DFT results

Calculations on the reaction Al* + F* + Hacnac(g) → Al(acnac)* + HF(g) (acnac = 4-iminopent-2-en-2-olate) at a top Al atom (originally bonded to 5 F) on α-AlF3(01-12) at its fivefold site (1.92 nm² cell) with rev-vdW-DF2//r²SCAN+rVV10 (remark: not checked against measurements) yield a ΔE of ligand uptake of -0.86 eV. Calculations on the reaction Al(CH3CN)* + CH3CN(g) → Al(CH3CN)2* at a top Al atom (originally bonded to 3 O and 3 F) on surface-fluorinated α-Al2O3(0001), 15.3 F nm⁻² (in-plane supercell area: 1.37 nm2) with rev-vdW-DF2//r²SCAN+rVV10 (remark: not checked against measurements; a state may be metastable) yield a ΔE of ligand uptake of -1.04 eV. Calculations on the reaction Hf(HCOO)3* + Cl* + HCOOH(g) → Hf(HCOO)4* + HCl(g) at a top Hf atom (originally bonded to 4 O and 3 Cl) on chlorinated monoclinic HfO2(-111), with 9.2 Cl per nm² (1.31 nm² cell) with rev-vdW-DF2//r²SCAN+rVV10 (remark: not checked against measurements; includes the strain of a crowded layer; may include a rearrangement of the surface) yield a ΔE of ligand uptake of -0.76 eV. With ωB97M-V//r²SCAN+rVV10, we obtain for the reaction ZrCl3* + F* + SiCl4(g) → ZrCl4* + SiFCl3(g) at a top Zr atom (originally bonded to 6 F) on amorphous-phase ZrF4 (in-plane supercell area: 1.39 nm2) (remark: not checked against measurements; a state may be metastable; one site of one small amorphous model) a ΔE of ligand uptake of 0.17 eV. Calculations on the reaction Hf* + NH3(g) → Hf(NH3)* at the added Hf atom (originally bonded to 6 F) on HfF4(100) with a single extra HfF4 formula unit (in-plane supercell area: 1.52 nm2) with rev-vdW-DF2//r²SCAN+rVV10 (remark: not checked against measurements) yield a ΔE of ligand uptake of -1.47 eV. Calculations on the reaction Hf(py)* + pyridine(g) → Hf(py)2* (py = pyridine) at the added Hf atom (originally bonded to 6 F) on HfF4(100) with a single extra HfF4 formula unit (in-plane supercell area: 1.52 nm2) with rev-vdW-DF2//r²SCAN+rVV10 (remark: not checked against measurements) yield a ΔE of ligand uptake of -1.45 eV. Calculations on the reaction Ga(CH3)* + F* + CH4(g) → Ga(CH3)2* + HF(g) at the added Ga atom (originally bonded to 6 F) on GaF3(01-12) with a single extra GaF3 formula unit (in-plane supercell area: 2.01 nm2) with RPBE//r²SCAN+rVV10 (remark: not checked against measurements; a state may be metastable) yield a ΔE of ligand uptake of 0.70 eV. Calculations on the reaction Zn(py)* + pyridine(g) → Zn(py)2* (py = pyridine) at a top Zn atom (originally bonded to 4 F and 1 O) on fluorinated ZnO(10-10) in the wurtzite structure, 11.9×10¹⁴ F/cm² (in-plane supercell area: 1.34 nm2) with r²SCAN+rVV10 (remark: not checked against measurements; a state may be metastable; the surface is metastable, as it has a lower form) yield a ΔE of ligand uptake of -1.63 eV. Calculations on the reaction Ga* + F* + Hdmae(g) → Ga(dmae)* + HF(g) (dmae = 2-dimethylaminoethoxide) at a top Ga atom (originally bonded to 3 F and 2 O) on fluorinated β-Ga2O3(010) with 11.6 F/nm² (in-plane supercell area: 1.37 nm2) with HSE06-D3(BJ)//r²SCAN+rVV10 (remark: not checked against measurements; the surface is metastable, as it has a lower form) yield a ΔE of ligand uptake of -1.62 eV.